compound & case & theory & result \\
\hline
TiN(111), with a full layer of O in the places of the next N, and H on one O in three & bis(ethylcyclopentadienyl)ruthenium adsorbed on a full inhibitor layer of trimethoxy(propyl)silane (bound by Si(nPr)(OMe)3 + H* → SiC5H13O2* + CH4O; 1.8 per nm²), less one molecule per cell,, 1.62 nm² cell & r2SCAN+rVV10 & minimum Ru(molecule)–H(surface) distance 2.79 Å; vertical distance of the precursor's Ru above the undisturbed layer's highest heavy atom 0.2 Å; Q$_{Bader}$(adsorbate) 0.05 e \\
α-cristobalite SiO2(101) with 4.9 single silanols per nm² & (1-ethyl-1,4-cyclohexadiene)(ethylbenzene)ruthenium adsorbed, 1.63 nm² cell & r2SCAN+rVV10 & minimum Ru(molecule)–H(surface) distance 2.68 Å; Q$_{Bader}$(adsorbate) 0.09 e \\